Computed values

| Compound | Case | Theory | Remark | BE(Ru 3d5/2) relative to the Fermi edge with single-line experimental calibration [eV] | Ruthenium 3d5/2 core-electron binding energy shift (ΔCEBE) from the same level in the substrate [eV] |
|---|---|---|---|---|---|
| (0001) face of ruthenium with 25% of its hcp hollows filled by oxygen in a 2×2 superstructure | surface Ru atom (bonded to O and 9 Ru, and to C of the adsorbate; 1.1 Å below the adsorbate-free surface's top heavy atom) beside the adsorbed product of the step RuCp2 → C10H9Ru* + H* (RuCp2 dissociates at a C-H bond of a ring), coverage 0.99 per nm² | RPBE ΔSCF on r²SCAN+rVV10 geometries | its lab check passed, but had no case like this; the product may have lower forms | 280.15 | 0.16 |